First-principles data

| Formula | Symmetry | Theory | Result |
|---|---|---|---|
| Ba8Ag3Au | R-3m | r2SCAN+rVV10 | magnetization M 0.1 μB per atom |
| Heusler Ni<sub>2</sub>TaAl | - | r²SCAN | unscreened free-carrier plasma energy ħω_p 4.20 eV; lowest bulk plasmon energy 16.69 eV; opaque-surface solar absorptance α<sub>sol</sub> 50 %; light transmittance τ<sub>v</sub> of a 10 nm layer 25 %; mean imaginary dielectric constant ε₂ due to interband transitions at wavelengths of 800 to 2500 nm 26 |